When BiTa3Li12O16 (R3m, #160) is calculated with LDA (remark: doubtful: it includes the strain energy of another functional's geometry), the energy of mixing from Li3BiO4 and Li3TaO4 in the I-43m structure is 3.908 meV/atom.
We ran PBEsol0 on Li6TaBiO8 (Fmm2) (remark: doubtful: it includes the strain energy of another functional's geometry) and found that its energy of mixing from Li3BiO4 and Li3TaO4 in the I-43m structure is 0.193 meV/atom.